Simulation summary

At the r²SCAN level, a neutral In vacancy defect in Pt5InBi in P4/mmm (simulation box of 28 atoms) shows a density of states within about 0.4 eV of the Fermi level of 0.496 states/eV per atom.

At the DFT-LDA level, the (11-20) surface of SrPdP in P-6m2 (6.1 Å film) (remark: doubtful: it includes the strain energy of another functional's geometry) shows a surface energy of 1.3 J/m².

At the r²SCAN level, Zn incorporated on the Cu sublattice in copper gallium oxide in Pna21 (substituted fraction x = 1/8) shows a lattice constant a of 5.392 Å, a lattice constant b of 6.522 Å, a lattice constant c of 5.378 Å, a mean distance from the doped site to its 2 nearest neighbours of 1.989 Å and a change in volume per atom of 0.447 %.

According to GGA-PBEsol, MgZnGa in P-6m2 has a density of states within about 0.4 eV of the Fermi level of 0.284 states/eV per atom.

According to DFT-LDA, a neutral Y-on-Ga antisite defect in YCu2Ga2 in I4/mmm (simulation box of 25 atoms) has a density of states within about 0.4 eV of the Fermi level of 0.504 states/eV per atom.

At the GGA-PBEsol level, K3TaSeTe3 in R3m shows a calculated widest gap near the Fermi level of 1.268 eV and a calculated gap between filled and empty levels of 1.268 eV.

At the vdW-DF2 level, Sn substituting for Po in La4PoTe3 in Pm-3m (1 in 4) shows a density of states within about 0.4 eV of the Fermi level of 0.990 states/eV per atom.

According to DFT-LDA, the (110) surface of Fe4PdNi5 in Pmmm (8.2 Å slab) has a calculated band gap of 0.0 eV.

At the DFT-LDA level, Ge substituting for Ga in Zr2InGa2 in P4/mbm (1 in 12) (remark: doubtful: it includes the strain energy of another functional's geometry) shows a substitution energy of 0.0 eV.

At the HSE level, the (100) surface of CaRhCoP2 in I-4m2 (5.8 Å film) (remark: doubtful: it includes the strain energy of another functional's geometry) shows a surface energy of 1.5 J/m².

According to LDA+U, the (010) surface of barium manganese fluoride in Cmc21 (22.6 Å slab) (remark: not the ground state) has a net magnetic moment of 0.8 μB per atom.

According to DD-RSH-CAM, KIrS2 in R3m has a calculated widest gap near the Fermi level of 2.685 eV and a calculated gap between filled and empty levels of 2.685 eV.